compound & space group & system & theory & remark & result \\
\hline
one Mo atom filling a single Si vacancy 3.4 Å beneath the Si/Ti-terminated (210) facet of TiSi & - & axes b < c < a & rev-vdW-DF2 & - & Mo z-coordinate relative to the top atoms of the clean slab (positive towards vacuum) -3.46 Å; distance of Mo from the ideal lattice position 0.37 Å; distance between Mo and the closest Ti atom 2.50 Å; distance between Mo and the closest Si atom 2.53 Å; AIM atomic charge q_Mo -0.88 e; maximum host-atom displacement 0.27 Å \\
monoclinic ZrO2 & P21/c & N on O's site next to Si on Zr's site, charge 0, spin 1/2, on the O site with 4 Zr at a mean 2.21 Å, about C1 symmetry, nucleus: O with 3 Zr at 2.07 to 2.17 Å, 2.41 Å from the atom with the most spin & PBEsol on HSE06 geometries & this charge is never the stable one & isotropic part of the ¹⁷O hyperfine tensor -37.5 MHz; ¹⁷O anisotropic hfi parameter (A∥ − a)/2 -28.3 MHz; C_Q(¹⁷O) -1.65 MHz; net unpaired spin inside the atomic Voronoi polyhedron 0.180 electrons \\
AlN(10-10), with one NH2 on each top Al and one H on each top N & - & F atom (in F5W; bonded to W; accepting 2 H bonds from N; one of 4 alike) of reacted WF6 (split into F5H2NW (with NH2 from the slab, on N) and F (on Al)), coverage 1.08 per nm² & r2SCAN ΔSCF on r2SCAN+rVV10 geometries & not checked against measurements; other products may be lower & F 1s core-electron binding energy shift (ΔCEBE) relative to F bound to W in an isolated WF₆ molecule -4.17 eV; initial-state term of ΔE_B(F 1s) relative to F attached to W in WF₆ gas -2.89 eV; final-state term of ΔBE(F 1s) vs. gas-phase WF₆ (reference F bonded to W) -1.28 eV \\
Pd interstitial within a freestanding 2H-MoSe₂ monolayer & - & - & dielectric-dependent range-separated hybrid r2SCAN & the same atoms are lower as another defect; such values missed their lab check & donor level (+/0) above E_v 0.92 eV; donor level (+/0) below E_c 1.51 eV; charge-state transition energy E(+1/0) on the absolute vacuum scale -5.06 eV; acceptor level (0/−) above E_v 1.88 eV; acceptor level (0/−) below E_c 0.56 eV; charge-state transition energy E(0/-1) on the absolute vacuum scale -4.11 eV \\
rutile SnO2 & P42/mnm & Ta on Sn's site next to Zn on Sn's site, charge 0, spin 1/2, about Cs symmetry, nucleus: Ta with 6 O at 1.86 to 2.09 Å, part of the defect, 4.92 Å from the atom with the most spin & PBEsol on HSE06 geometries & transition-metal guests' couplings missed their lab check; the isotropic part lacks core polarization & anisotropic hf constant b(¹⁸¹Ta) (defined by A∥ = a + 2b) 0.05 MHz \\
Q³ α-cristobalite SiO₂(101) surface (4.9 SiOH nm⁻²) & - & band of the O-H stretch of OH bonded to Hf and Si (one mode per cell) at the reacting site after the step Hf-O-H* + SiH(NMe2)3 → Hf-O-SiH(NMe2)2* + HNMe2 (earlier: HfCl4 binds at O-H and loses Cl as HCl, then H2O replaces the grafted group's Cl with OH, releasing HCl (three times)), 1.6 nm² cell & rev-vdW-DF2 & not checked against measurements; the product may have lower forms & IR band intensity per simulation cell (electric field along the surface normal) 6.3 km/mol \\
Ge & - & Niᵢ center, at the measured lattice, charge 0 & r2SCAN meta-GGA & such values missed their lab check; one k-point can split like atoms by about 0.3 eV & initial-state chemical shift of the Ge 2p binding energy with respect to the defect-free host, averaged over 6 atoms located 2.4 Å from the center of the defect -0.08 eV; Ge 2p E_B(defective) − E_B(pristine) in the initial-state picture for an atom 3.6 Å from the defect centre 0.02 eV; initial-state chemical shift of the Ge 2p binding energy with respect to the defect-free host, averaged over 7 atoms located 3.7 Å from the center of the defect -0.02 eV; initial-state chemical shift of the Ge 2p binding energy with respect to the defect-free host, averaged over 3 atoms located 4.7 Å from the center of the defect 0.07 eV \\
non-crystalline In–Ga–Zn oxide with [In]:[Ga]:[Zn] = 1:1:4 & - & Zn atom (bonded to 4 O; 3.79 Å from the defect) at interstitial H (charge +1; as a hydroxyl; nearest metals Zn at 2.3 Å, Ga at 2.4 Å, Zn at 2.5 Å, Ga at 2.6 Å and Zn at 3.1 Å) & LAK on r2SCAN geometries & such values missed their lab check; a learned potential made the glass; includes a lasting rearrangement of the glass & C_Q(⁶⁷Zn) -20.3 MHz \\
6-cation-layer rutile (P42/mnm) SnO₂(110) slab in vacuum & - & 2×1 cell, bare, doped with 1 Zn for Sn and 1 O vacancy per 43 Å² cell, dopants in the outermost cation layer & LDA on r2SCAN+rVV10 geometries & not checked against measurements & solution energy (taking up wurtzite ZnO and giving off rutile SnO2) 0.575 eV per Zn; vacuum-level offset of the doped film minus that of the undoped film (dopant-side face relative to the opposite face) -0.59 eV \\
Rh in place of one Al atom in the top plane of the Al/Sc-terminated Al3Sc(111) surface & - & Rh relaxes off the site & r2SCAN+rVV10 on rescaled rev-vdW-DF2 geometries & the same calculation in rev-vdW-DF2 missed its lab check on pure metals & Rh_Al defect formation energy with chemical potentials from solid Rh and solid Al -0.70 eV; energy of segregation from the corresponding site 4.9 Å deep to this site (negative if favorable) 0.23 eV \\
loss of the CF₃C(O)CC(CF₃)O ligand from Ir(CF₃C(O)CC(CF₃)O)* to the Ir(100) surface, leaving Ir* & - & - & RPBE//rev-vdW-DF2 & this method puts whole depositions too far uphill & ΔE_rxn (species adsorbed separately) 0.08 eV \\
a (001) superlattice of rock-salt MgO and ZnO & - & 2 and 1 cation planes in turn, stress-free, space group I4/mmm, pseudocubic axes a ≤ b, single domain at 0 K and fixed strain & r2SCAN+rVV10 with PBEsol's Born charges and ε∞ & not checked against measurements; r2SCAN+rVV10 misses the rise in permittivity seen in real (Be,Mg)O films & relative permittivity perpendicular to the layers, evaluated between ±1 MV/cm 12.3; induced dipole moment per unit volume perpendicular to the layers at 1 MV/cm 1.00 μC/cm2; energy-storage density W at E = 1 MV/cm (E ⊥ layers) 0.50 J/cm³ \\
amorphous SiOₓ with x = 1.5 (modelled as Si44O66) & - & one HF molecule & rev-vdW-DF2 on r2SCAN+rVV10 geometries & not checked against measurements; the glass is a bond-switching model & solution energy at the most stable site (relative to the free gas, negative if bound, median of 5 cells) -0.49 eV \\
polar Pca2₁ phase of ZrO₂ with 3.12 cat.% Ca and 3.12 cat.% W & - & stress-free, one quasi-random Zr30CaWO64 cell & DFT-LDA & not checked against measurements & bulk modulus (Voigt–Reuss–Hill average) 215 GPa; Hill average of the shear modulus, μ_H 106 GPa \\
CH₂CHCHN(CH₂)CH₂ adsorbed on Si-terminated NiSi₂(111) precovered with 7.8 O per nm² & - & 1.15 nm² cell & rev-vdW-DF2 & this method missed its lab check on clean surfaces; the surface itself rearranges; the layer rearranges into a lower form than its reference; an adsorbed state may be short-lived; the search may have missed a lower arrangement of the layer; may include a further rebuilding of the surface & E_f [CH₄(g)/NH₃(g)/H₂(g) reference] 5.08 eV; change in adsorbate binding energy from the clean surface (positive = weakened, negative = strengthened) 0.15 eV \\
one Sc atom on free-standing monolayer 1H-WSe2 with a vacancy of one W and all its six Se neighbours & - & at the transition state for passing through & r2SCAN+rVV10 & - & energy required to deform the sheet 0.83 eV \\
amorphous In-Ga-O with In:Ga = 2:1 & - & O atom (bonded to 1 In and 2 Ga; 3.38 Å from the defect) at an O vacancy (charge +2; the missing O was bonded to 3 In and 1 Ga; nearest metals In at 2.4 Å, Ga at 2.5 Å, In at 2.5 Å, In at 2.6 Å and Ga at 3.3 Å) & r2SCAN meta-GGA & not checked against measurements; a learned potential made the glass; includes a lasting rearrangement of the glass; without the cell's charged background, about 0.2 eV higher per unit of positive charge; with the core hole its sign may differ & O 1s XPS binding energy shift (initial-state approximation) referenced to the mean of all O sites in the defect-free film 0.23 eV; initial-state O 1s core-level shift (CLS) from the same atom's binding energy in the pristine structure -0.07 eV \\
SiC & F-43m & interstitial F at the Si core of the 30° Shockley partial, Burgers vector 1/6⟨112⟩, line along ⟨110⟩, glide plane (111), core structure: glide set, with its core atoms paired along the line, one defect per 12.3 Å of line & dielectric-dependent r2SCAN hybrid on r2SCAN geometries & the same calculation in r2SCAN missed its lab check in Si & E_b to the dislocation (q = +1, E_b > 0 attractive) 3.76 eV \\
titanium nitride TiN & Fm3̄m, no. 225 & rhenium impurity atoms dissolved, rich limits set by the pure elements or spontaneous vacancies, ignoring other compounds & optB86b-vdW on r2SCAN geometries & not checked against measurements & equilibrium E_a for interstitial diffusion from the ground-state site, Ti-rich 8.45 eV; equilibrium E_a for interstitial diffusion from the ground-state site, N-rich 10.96 eV \\
protolytic equilibrium [TeCl(OH)₃(H₂O)₂] ⇌ H⁺ + [TeOCl(OH)₂(H₂O)]⁻ + H₂O in aqueous medium & - & - & DLPNO-CCSD(T)/CBS//B3LYP-D4 plus ωB97M-V/SMD solvation with no outer waters and a literature proton hydration energy & the same calculation in ωB97M-V/SMD missed its lab check; the method's mean absolute error on like measurements is 4.4 log units & pKa (25 °C) 3.7 \\
non-crystalline In–Ga–Zn oxide with [In]:[Ga]:[Zn] = 2:1:3 & - & Zn atom (bonded to 4 O; 3.06 Å from the defect) at an O vacancy (charge +2; the missing O was bonded to 1 In and 3 Zn; nearest metals Zn at 1.9 Å, Zn at 2.1 Å, In at 2.5 Å, Zn at 2.6 Å and Zn at 3.1 Å) & r2SCAN meta-GGA & not checked against measurements; a learned potential made the glass; without the cell's charged background, about 0.2 eV higher per unit of positive charge; with the core hole its sign may differ & Zn 1s XPS binding energy shift (initial-state approximation) referenced to the mean of all Zn sites in the defect-free film 0.31 eV; initial-state Zn 1s core-level shift (CLS) from the same atom's binding energy in the pristine structure -0.10 eV \\
amorphous Ga-Zn oxide (Ga:Zn = 1:1) & - & Zn atom (bonded to 4 O; 3.48 Å from the defect) at an O vacancy with one H 2.8 Å away (charge -1; as H on metal; the missing O was bonded to 2 Ga and 1 Zn; the metals nearest to the vacant site are Ga at 1.5 Å, Zn at 1.9 Å, Ga at 2.1 Å, Zn at 3.3 Å and Ga at 3.4 Å) & r2SCAN meta-GGA & not checked against measurements; a learned potential made the glass; metals trap two of the electrons; without the cell's charged background, about 0.2 eV higher per unit of positive charge; with the core hole its sign may differ & Zn 1s XPS binding energy shift (initial-state approximation) referenced to the mean of all Zn sites in the defect-free film -0.19 eV; initial-state Zn 1s core-level shift (CLS) from the same atom's binding energy in the pristine structure 0.15 eV \\
S atom migration along the coincidence-matched Rh(111)/TiN(111) heterointerface with Ti-terminated TiN & - & matched at 16:13 surface cells, rotated by 13.9°, TiN strained by -0.4% and -0.4% & DFT (PBEsol) & the same calculation in r2SCAN missed its lab check; an idealized interface; may depend on the cell's width & S–V pair migration energy along [1̄01] (Rh sites) 2.08 eV; S–V pair migration energy along [12̄1] (Rh sites) 2.08 eV \\
gas-phase dissociation TiH(vinyl)3 → Ti(vinyl)3 + H & - & - & CCSD(T)//ωB97X-D3(BJ) & not checked against measurements; some of this molecule's thresholds have a large triples correction & 0 K bond dissociation energy 2.60 eV \\